Simulation summary

Compound & Case & Theory & Remark & Result \\
\hline
amorphous In-Ga-Zn-O (In:Ga:Zn = 2:3:1) & O atom (bonded to 2 In and 2 Ga; 2.97 Å from the defect) at interstitial H (charge +1; as a hydroxyl; nearest metals Ga at 2.4 Å, Ga at 2.5 Å, Ga at 3.2 Å, Ga at 3.2 Å and In at 3.5 Å) & LAK on r²SCAN geometries & such values missed their lab check; a learned potential made the glass; includes a lasting rearrangement of the glass & ¹⁷O QCC (C_Q) -3.30 MHz \\
amorphous In-Ga-O with In:Ga = 1:2 & O atom (bonded to 3 Ga; 3.95 Å from the defect) at an O vacancy (charge +2; the missing O was bonded to 2 In and 1 Ga; nearest metals In at 1.6 Å, Ga at 2.6 Å, In at 2.6 Å, Ga at 3.1 Å and Ga at 3.6 Å) & HSE06 on r²SCAN geometries & such values missed their lab check; a learned potential made the glass; includes a lasting rearrangement of the glass & ¹⁷O QCC (C_Q) 5.70 MHz \\
amorphous Ga-Zn-O with Ga:Zn = 2:1 & O atom (bonded to 2 Ga and 1 Zn; 3.53 Å from the defect) at interstitial H (charge +1; as a hydroxyl; nearest metals Ga at 2.3 Å, Ga at 2.4 Å, Ga at 2.6 Å, Ga at 3.3 Å and Ga at 3.3 Å) & HSE06 on r²SCAN geometries & such values missed their lab check; a learned potential made the glass & ¹⁷O QCC (C_Q) 4.84 MHz \\
amorphous In-Ga-Zn-O (In:Ga:Zn = 3:2:1) & O atom (bonded to 2 In and 1 Ga; 3.67 Å from the defect) at an O vacancy (charge 0; the missing O was bonded to 2 In and 1 Ga; nearest metals In at 1.5 Å, In at 1.8 Å, Ga at 2.2 Å, In at 3.6 Å and Ga at 3.7 Å) & r²SCAN & such values missed their lab check; a learned potential made the glass; the structure isn't a minimum in HSE06; the sign means little, as η is near 1 & ¹⁷O QCC (C_Q) -3.23 MHz; η$_Q$ 0.99 \\